Simulation summary

According to N12-SX, BaLi2Se2SnTe2 (Fmm2, No. 42) has a calculated lowest direct bandgap of 1.833 eV.

At the DD-r2SCANH level, spinel GeN4Si2 (under 7.5 GPa) shows a calculated lowest direct bandgap of 5.441 eV.

At the r2SCANh level, Br5Cs2HfI (I4mm, No. 107) (uniaxially strained by -2% along [110]) shows a calculated lowest direct bandgap of 3.777 eV.

According to DFT-LDA, As4CaMg5 (P-3m1, No. 164) has a calculated lowest direct bandgap of 1.243 eV.